Simulation summary

At the r2SCAN+rVV10 level, CuLa2BaS4 [Cmcm, #63] shows an ωp of 2.11 eV, an rms band velocity at the Fermi level of 4.23 ×10⁵ m/s, a product of resistivity and mean free path of 53.2 ×10⁻¹⁶ Ω m², a lowest plasma frequency ωp of 1.19 eV, a maximum Drude plasma frequency of 3.22 eV and a ρλ along the most favorable axis of 26.1 ×10⁻¹⁶ Ω m².
At the r2SCAN level, Ga3AuRu2 [P4/mmm, #123] shows an ωp of 5.09 eV, an rms band velocity at the Fermi level of 7.48 ×10⁵ m/s, a product of resistivity and mean free path of 14.9 ×10⁻¹⁶ Ω m², a lowest plasma frequency ωp of 4.02 eV, a maximum Drude plasma frequency of 5.55 eV and a ρλ along the most favorable axis of 12.4 ×10⁻¹⁶ Ω m².
According to r2SCAN, Ca2Mg17 [R-3m] has an ωp of 4.27 eV, an rms band velocity at the Fermi level of 6.21 ×10⁵ m/s, a product of resistivity and mean free path of 17.6 ×10⁻¹⁶ Ω m², a lowest plasma frequency ωp of 4.17 eV, a maximum Drude plasma frequency of 4.48 eV and a ρλ along the most favorable axis of 16.1 ×10⁻¹⁶ Ω m².
According to r2SCAN, SrYPt2 [Pmn21] has an ωp of 3.23 eV, an rms band velocity at the Fermi level of 5.09 ×10⁵ m/s, a product of resistivity and mean free path of 25.2 ×10⁻¹⁶ Ω m², a lowest plasma frequency ωp of 3.05 eV, a maximum Drude plasma frequency of 3.44 eV and a ρλ along the most favorable axis of 21.9 ×10⁻¹⁶ Ω m².
According to r2SCAN, NbVMo6 [Amm2] has an ωp of 6.94 eV, an rms band velocity at the Fermi level of 7.80 ×10⁵ m/s, a product of resistivity and mean free path of 8.43 ×10⁻¹⁶ Ω m², a lowest plasma frequency ωp of 6.73 eV, a maximum Drude plasma frequency of 7.19 eV and a ρλ along the most favorable axis of 8.09 ×10⁻¹⁶ Ω m².
At the r2SCAN level, Ga4AgCu3Ca2 [P-4m2, #115] shows an ωp of 6.40 eV, an rms band velocity at the Fermi level of 8.06 ×10⁵ m/s, a product of resistivity and mean free path of 9.97 ×10⁻¹⁶ Ω m², a lowest plasma frequency ωp of 5.66 eV, a maximum Drude plasma frequency of 6.74 eV and a ρλ along the most favorable axis of 8.75 ×10⁻¹⁶ Ω m².
At the r2SCAN+rVV10 level, AuLa3N [P4/mbm, #127] shows an ωp of 3.54 eV, an rms band velocity at the Fermi level of 4.04 ×10⁵ m/s, a product of resistivity and mean free path of 16.7 ×10⁻¹⁶ Ω m², a lowest plasma frequency ωp of 3.15 eV, a maximum Drude plasma frequency of 4.21 eV and a ρλ along the most favorable axis of 12.1 ×10⁻¹⁶ Ω m².
According to r2SCAN, Mo7V [P4/mmm, #123] has an ωp of 7.04 eV, an rms band velocity at the Fermi level of 7.58 ×10⁵ m/s, a product of resistivity and mean free path of 8.19 ×10⁻¹⁶ Ω m², a lowest plasma frequency ωp of 6.94 eV, a maximum Drude plasma frequency of 7.09 eV and a ρλ along the most favorable axis of 8.08 ×10⁻¹⁶ Ω m².